Compound, Space group, Functional, Strongest infrared line [cm-1], Strongest infrared line's intensity [km/mol], Total infrared intensity [km/mol], Highest polar longitudinal frequency [cm-1]
AgCd2InS4, No. 8, r2SCAN+rVV10 and r2SCAN, 221, 398, 2089, 343